Computed values

With r2SCAN meta-GGA, we obtain for Au6PtMg9 (110) (Pm-3m, No. 221) (remark: on the Mg5PtAu2 side of (110), nearest to Pt) an activation barrier E_a for dissociative adsorption of H2(g) calculated with the r2SCAN functional of 0.18 eV and an E_TS for H2 dissociation in r2SCAN of 0.18 eV. With DD-RSH-CAM with spin-orbit coupling, we obtain for Sn2HfS6 (P-31m, No. 162) a calculated energy gap of 1.84 eV. With HSE06 hybrid DFT, we obtain for LiTa(BO3)2 (R-3) a calculated energy gap of 5.79 eV. With r2SCAN meta-GGA, we obtain for ZnV2TaC2 (P6_3/mmc, No. 194) a largest atom-resolved magnetic moment of 0.43 Bohr magnetons, a net magnetization of 0.00 T, an absolute DOS spin polarization at E_F of 0.00 % and a FM stabilisation energy against the most favourable competing order of -7 meV per magnetic atom. Calculations on ReTeSe (F-43m, No. 216) with r2SCAN+rVV10 yield a mean atomic volume of 22.3 Å3/atom. With r2SCAN meta-GGA, we obtain for Fe2Mn6V7 (I4/mmm, No. 139) a G-modulus of 94 GPa and a Young modulus of 216 GPa. With r2SCAN meta-GGA, we obtain for Bi4PdO6 (Fd-3m) a mean atomic volume of 17.6 Å3/atom. With r2SCAN meta-GGA, we obtain for Si12O23 (C2, No. 5) a net spin moment of 0.00 μB/atom.